G0W0@ωB97X-D3(BJ)//ωB97X-D3(BJ) gives gaseous InCl(NH3) (name: amminechloroindium) (remark: not checked against measurements) a binding energy of occupied level 2 (counted from the highest, with levels of like energy grouped) of 10.3 eV, a binding energy of occupied level 3 (counted from the highest, with levels of like energy grouped) of 11.4 eV, a binding energy of occupied level 4 (counted from the highest, with levels of like energy grouped) of 13.2 eV, a binding energy of occupied level 5 (counted from the highest, with levels of like energy grouped) of 17.5 eV, a binding energy of occupied level 6 (counted from the highest, with levels of like energy grouped) of 22.9 eV and a binding energy of occupied level 7 (counted from the highest, with levels of like energy grouped) of 23.9 eV.